Simulation summary

monoclinic Mo2Er3B10 in P2/m by PBE (remark: 4f moments left out) → total magnetic moment per atom 0.00 μB per atom
LuBiTeS2 in R3m by r2SCAN+rVV10 → average volume per atom 27.1 A^3/atom
orthorhombic WNbKO6 in Ima2 by DD-r2SCANH with spin-orbit coupling → calculated band gap Eg 5.46 eV
orthorhombic CoCsO2 in Pna21 by r2SCAN+U → total magnetic moment per atom 0.00 μB per atom